DFT results

Within DFT-PBEsol, the band of the antisymmetric Ge-Si stretch of SiH2 bonded to two Ge (one mode per cell) at the reacting site before the step SiH2* → Si* + H2(g) (bridging the two atoms of one dimer (Ge and Ge)) on Si(001)-2×1 surface with an Ge top layer, H-covered apart from the reacting site (slab model with a cell area of 2.4 nm²) (remark: not checked against measurements; less sure, as it couples to atoms that were held; rough, from few k-points) is found to have an in-plane IR intensity per cell (x + y) of 0.1 km/mol. The band of the symmetric C-H stretch of CH3 bonded to N (one mode per cell) at the reacting site after the step SiMe3(NMe2) → SiMe3* + NMe2* on bare Ge(100), with buckled dimers (p(2×2)) (1.3 nm² cell) was studied in r²SCAN+rVV10 (remark: not checked against measurements; the product may have lower forms), where its infrared intensity I_⊥ (per cell, field perpendicular to the surface plane) equals 8.6 km/mol. The band of the wag of NH2 bonded to Al (one mode per cell) at the reacting site after the step N-H* + Hf(NMe2)4 → N-Hf(NMe2)3* + HNMe2 on AlN(10-10), with one NH2 on each top Al and one H on each top N (0.9 nm² cell) was studied in rev-vdW-DF2 (remark: not checked against measurements; the product may have lower forms; less sure, as it couples to atoms that were held), where its infrared intensity I_⊥ (per cell, field perpendicular to the surface plane) equals 1.4 km/mol. The band of the Si-O stretch of OH bonded to Hf and Si (one mode per cell) at the reacting site before the step O-H* + (O)2HfCl2* → (O)3HfCl* + HCl (earlier: HfCl4 binds at O-H and loses Cl as HCl, then the grafted group loses Cl as HCl to another O-H) on amorphous SiO₂ surface carrying 4.1 × 10¹⁴ OH/cm² (slab model with a cell area of 1.5 nm²) was studied in DFT-PBEsol (remark: not checked against measurements; one small patch, and a learned potential made the glass; rough, from few k-points), where its in-plane IR intensity per cell (x + y) equals 350 km/mol. Within rev-vdW-DF2, the band of the Ga-O stretch of OH bonded to Ga and In (one mode per cell) at the reacting site after the step O-MoO2Cl* + H2O → O-MoO2(OH)* + HCl (earlier: MoO2Cl2 binds at O-H and loses Cl as HCl) on amorphous InGaZnO₄ surface carrying 6.9 × 10¹⁴ OH/cm² (slab model with a cell area of 1.2 nm²) (remark: not checked against measurements; one small patch, and a learned potential made the glass; the product may have lower forms) is found to have an infrared intensity I_⊥ (per cell, field perpendicular to the surface plane) of 0.6 km/mol. Within DFT-PBEsol, the band of the symmetric Mo-C stretch of C bonded to three Mo and O (one mode per cell) at the reacting site after the step CoCp(CO)2 → Co(C5H5)(CO)* + CO* on adsorbate-free Mo(110) (slab model with a cell area of 1.1 nm²) (remark: not checked against measurements; the product may have lower forms) is found to have an infrared intensity I_⊥ (per cell, field perpendicular to the surface plane) of 0.0 km/mol. The band of the symmetric C-H stretch of CH2 bonded to C and Zn (one mode per cell) at the reacting site after the step ZnEt2 → ZnEt* + Et* on adsorbate-free Ir(111) (slab model with a cell area of 1.0 nm²) was studied in rev-vdW-DF2 (remark: not checked against measurements; the product may have lower forms), where its infrared intensity I_⊥ (per cell, field perpendicular to the surface plane) equals 2.6 km/mol. Within DFT-PBEsol, the band of the rock of CH3 bonded to N (the 3rd highest in wavenumber of 4 such; 2 modes per cell) at the reacting site after the step SiMe3(NMe2) → SiMe3* + NMe2* on adsorbate-free Al(111) (slab model with a cell area of 1.1 nm²) (remark: not checked against measurements; the product may have lower forms) is found to have an infrared intensity I_⊥ (per cell, field perpendicular to the surface plane) of 0.0 km/mol.